Calculations on CoInUS₃ (Cmcm) with DFT-r2SCAN yield an enthalpy of formation of -1.1 eV atom⁻¹.

Calculations on Rb₂Mg(TeO₃)₂ (R3̄m) with DFT-r2SCAN yield a mean net atomic charge of Rb from Bader analysis of 0.87 e, a mean net atomic charge of Mg from Bader analysis of 1.77 e, a mean net atomic charge of Te from Bader analysis of 2.19 e and a mean net atomic charge of O from Bader analysis of -1.32 e.